| Compound | Space group | System | Functional | Remark | CQ(¹⁷O) [MHz] | Integrated spin magnetization in the atom's Voronoi volume [electrons] |
|---|---|---|---|---|---|---|
| theta-Al2O3 | C2/m | F on O's site next to Mg on Al's site, charge +1, spin 1/2, on the O site with 3 Al at a mean 1.83 Å and the Al site with 6 O at a mean 1.93 Å, about C1 symmetry, nucleus: O with 2 Al at 1.83 to 1.98 Å and 1 Mg at 2.10 Å, with the most spin | r2SCAN on HSE06 geometries | HSE06, which gave the structure, may spread the hole too far | -9.38 | 0.595 |
| monoclinic ZrO2 | P21/c | Y_Zr-Ta_Zr pair, charge +1, spin 1/2, about C1 symmetry, nucleus: O with 1 Ta at 1.91 Å, 1 Zr at 2.22 Å and 1 Y at 2.23 Å, 2.86 Å from the atom with the most spin | r2SCAN on HSE06 geometries | - | 0.81 | 0.039 |
| m-HfO2 | - | Sc_Hf-Sc_Hf pair, charge -1, spin 1/2, about C1 symmetry, nucleus: O with 2 Sc at 2.14 to 2.17 Å and 1 Hf at 2.21 Å, with the most spin | r2SCAN on HSE06 geometries | this charge is never the stable one | -13.3 | 0.759 |
| alpha-quartz SiO2 | P3221 | Mg on Si's site next to interstitial Cu, charge +2, spin 3/2, about C1 symmetry, nucleus: O with 1 Si at 1.68 Å and 1 Mg at 1.95 Å, with the most spin | r2SCAN on HSE06 geometries | - | -13.1 | 0.778 |
| β-Ga2O3 | - | Sn_Ga-Ca_Ga pair, charge +1, spin 1/2, on the Ga site with 6 O at a mean 2.00 Å and the Ga site with 6 O at a mean 2.00 Å, about C1 symmetry, nucleus: O with 3 Ga at 1.84 to 1.97 Å, 2.78 Å from the atom with the most spin | r2SCAN on HSE06 geometries | - | 3.31 | 0.109 |
| ordered Hf0.5Zr0.5O2 | Pc | Si_Hf-Sc_Hf pair, polar orthorhombic phase, Hf and Zr in alternate (001) planes, charge 0, spin 1/2, about C1 symmetry, nucleus: O with 1 Sc at 2.04 Å, 1 Zr at 2.10 Å and 1 Hf at 2.17 Å, 2.93 Å from the atom with the most spin | r2SCAN on HSE06 geometries | a lower, rearranged state exists | 1.26 | 0.026 |